* rhombohedral Fe2Se3 in R-3, spin-paired calculation: OFR2 D(E) averaged from about 0.4 eV below to about 0.4 eV above EF 1.088 states/eV per atom